transition-state theory on HSE06-D3(BJ)//r2SCAN+rVV10 predicts that H2O adsorbed on a full inhibitor layer of HCOOH (bound by HCOOH + OH* → CHO2* + H2O; 4.1 per nm²) on amorphous SiO2 surface bearing 4.1 OH groups per nm² (1.45 nm² surface unit cell, gas-phase pressure of 10 Pa) (remark: r2SCAN+rVV10 missed its lab check on layers' densities and losses; one patch of a glass that a learned potential made; the reference surface relaxed to a lower form; the slab has a lower form) has a log10 of the equilibrium fractional coverage by the intact molecule, ignoring reactions (250 °C) of -6.1.